First-principles data

With r²SCAN, we obtain for K2ThMo3O12 in C2/c a shortest Mo–O distance of 1.72 angstrom, a shortest Th–O distance of 2.35 angstrom and a shortest K–O distance of 2.60 angstrom.

Calculations on NaLi2Mn(CO3)(PO4) in #2 with r2SCAN+U yield an electron effective mass in a direction tilted 32 degrees from the a axis of 0.59 m_0, an effective electron mass at 16° to the [11−1] direction of 0.65 m_0 and a conduction-band effective mass 22° off the ac-plane normal of 0.74 m_0.